Simulation summary

r2SCAN gives migration of the Se_{As}–V_{As} pair in GaAs (q=-2) (remark: this method missed its lab check) an activation energy for 3D migration of 3.15 eV.
RPA+ on HSE06's orbitals predicts that interstitial Cl (Cl_{i}) diffusion in β-Ga2O3 (q=-1) (remark: this method missed its lab check) has a migration energy E_m parallel to [0 1 0] of 0.24 eV.
RPA+ on r²SCAN's orbitals predicts that Zr migration by the interstitial mechanism in SiC (3C, charge +2) (remark: If the spin changes on the way, to 2 unpaired electrons, the barrier in r2SCAN could be as low as 1.84 eV; r2SCAN's gap at that k-point is only 0.17 eV in one structure, and the RPA is unsure at small gaps; r2SCAN's own value at that k-point differs by 0.54 eV from that with the cell's usual sampling, so the defect's levels disperse or its state differs; this method missed its lab check) has an activation energy for 3D migration of 1.89 eV.
r2SCAN predicts that migration of the Si_{Al}–V_{Al} pair in corundum Al2O3 (q=-2) has a barrier to migration along the (0 0 1) plane of 2.32 eV, a max. E_TS over solute jumps of 2.32 eV and an upper-bound migration barrier for 3D percolation of 2.52 eV.